DFT results

| crystal | symmetry | case | theory | remark | result |
|---|---|---|---|---|---|
| monoclinic ZrO2 | P21/c | Co on Zr's site, net spin 4 μB at charge -1 and 3 μB at charge -2 | HISS | - | mass-weighted displacement ΔQ between the charge states (-1/-2) 2.02 amu^½ Å; largest displacement of an atom between the charge states (-1/-2) 0.19 Å |
| diamond cubic Si | Fd-3m | Pt on Si's site next to Sn on Si's site, net spin 0 μB at charge +2 and 1 μB at charge +1 | HISS | - | mass-weighted displacement ΔQ between the charge states (+2/+1) 2.61 amu^½ Å; largest displacement of an atom between the charge states (+2/+1) 0.13 Å |
| hexagonal GaN | - | defect pair of Li at the Ga position and the H interstitial, overall spin moment 1 μB when the defect charge is 0, 0 μB when it is -1 | HISS | - | mass-weighted displacement ΔQ between the charge states (0/-1) 1.95 amu^½ Å; largest displacement of an atom between the charge states (0/-1) 0.15 Å |
| monoclinic HfO2 | - | Br at the O position, 3-coordinate O site, mean O–Hf bond length 2.08 Å, spin-only moments 0 μB (charge +3) and 1 μB (charge +2) | DD-r2SCAN | it has rearranged away from the named sites; one charge is never the lowest (negative U) | mass-weighted displacement ΔQ between the charge states (+3/+2) 7.19 amu^½ Å; largest displacement of an atom between the charge states (+3/+2) 0.58 Å |
| beta-Si3N4 | - | Mn at the Si position, overall spin moment 3 μB when the defect charge is 0, 4 μB when it is -1 | HSE06 hybrid DFT | - | mass-weighted displacement ΔQ between the charge states (0/-1) 1.20 amu^½ Å; largest displacement of an atom between the charge states (0/-1) 0.12 Å |
| quartz (SiO2) | P3221 | Be at the Si position, overall spin moment 0 μB when the defect charge is 0, 1 μB when it is -1 | HISS | the spin is unsure | mass-weighted displacement ΔQ between the charge states (0/-1) 7.61 amu^½ Å; largest displacement of an atom between the charge states (0/-1) 0.83 Å |
| monoclinic InGaZnO4 | P2/m | defect pair of Li at the Zn position and a vacant In site, cation-ordered structure, In site coordinated by 6 O, average distance 2.19 Å, total magnetic moment 3 μB for q = +1 and 2 μB for q = 0 | HISS | the same atoms are lower as another defect | mass-weighted displacement ΔQ between the charge states (+1/0) 3.28 amu^½ Å; largest displacement of an atom between the charge states (+1/0) 0.20 Å |
| 4H-SiC | - | Cr at the Si position, at the k site of Si, total magnetic moment 3 μ_B for q = -1 and 4 μ_B for q = -2 | r2SCAN meta-GGA | one charge would lose its carrier to a band | mass-weighted displacement ΔQ between the charge states (-1/-2) 0.59 amu^½ Å; largest displacement of an atom between the charge states (-1/-2) 0.07 Å |
| H_i near the SiO2/Si0.75Ge0.25(001) interface, Si0.75Ge0.25 strained to Si | - | d = 5.4 Å from interface 1 into a-SiO2, bonding: 1 O (q = +1), 1 Si (q = -1) | HSE06 hybrid DFT | one site in one model; its depth differs with its charge; this method missed its lab check; includes rebonding | mass-weighted displacement ΔQ between the charge states (+1/-1) 6.7 amu^½ Å |
| alpha-Al2O3 | R-3c | Cd at the Al position, overall spin moment 1 μB when the defect charge is 0, 0 μB when it is -1 | r2SCAN meta-GGA | - | mass-weighted displacement ΔQ between the charge states (0/-1) 1.63 amu^½ Å; largest displacement of an atom between the charge states (0/-1) 0.13 Å |
| bixbyite In2O3 | Ia-3 | Cu on In's site, on the In site with 6 O neighbours at a mean 2.19 Å, net spin 2 μB at charge 0 and 1 μB at charge -1, in a metastable form at charge 0 | r2SCAN meta-GGA | - | mass-weighted displacement ΔQ between the charge states (0/-1) 2.28 amu^½ Å; largest displacement of an atom between the charge states (0/-1) 0.25 Å |
| zinc-blende SiGe | F-43m | N on Si's site, an ordered alloy, net spin 0 μB at charge +1 and 1 μB at charge 0 | HISS | - | mass-weighted displacement ΔQ between the charge states (+1/0) 0.67 amu^½ Å; largest displacement of an atom between the charge states (+1/0) 0.02 Å |
| O vacancy near the interface of HfO2/SiO2 on the (001) surface of Si | - | depth 2.2 Å in a-SiO2 from interface 4, the lower face of Si(001), with 2 Si nearest neighbours | HSE06 hybrid DFT | one site in one model; one charge is only metastable; this method missed its lab check; includes rebonding | mass-weighted displacement ΔQ between the charge states (+1/0) 11.8 amu^½ Å |
| interstitial H near the Si(001)/Si3N4 interface | - | d = 1.0 Å into Si from interface 1, N-bonded (1) for q = +1, Si-bonded (1) for q = -1 | HSE06 hybrid DFT | one site in one model; this method missed its lab check; includes rebonding | mass-weighted displacement ΔQ between the charge states (+1/-1) 5.3 amu^½ Å |